## initially clean Cu(111) surface with F at a coverage of 4.6 × 10¹⁴ cm⁻², recoil ejection of Cu from the surface, 0 K, 0.66 nm² cell, Cu kicked outward along the normal, 9 Cu-Cu and 1 Cu-F bonds to the surface, 1.45 Å below the topmost atom
r2SCAN molecular dynamics results
remark: not checked against measurements
residual outward Ek of escaped Cu (est., E_recoil = 5.876 eV): 0.36 eV
residual outward Ek of escaped Cu (est., E_recoil = 6.68 eV): 1.22 eV